First-principles data

PBEsol+D3(BJ) predicts that Ge5SiAsP5 (space group Cm) has a theoretical Eg (direct) of 0.362 eV.

PBE gives the orthorhombic HfTiO4 (100) surface (space group Pmn2_1, no. 31) (film 3.9 angstroms in thickness) a theoretical Eg (direct) of 4.244 eV.

PBE gives the cinnabar-type HgTe (10-10) surface (film 15.1 angstroms in thickness) (remark: doubtful) a theoretical Eg (direct) of 0.876 eV. When bulk HgTe (zincblende, F-43m) is measured, the band gap is 0.0 eV (298 K, zero-gap, direct).

HSE06@PBE gives the (11-20) surface of Li2TaNbO6 (space group R-3) (7.8 Å film) a theoretical Eg (direct) of 4.634 eV.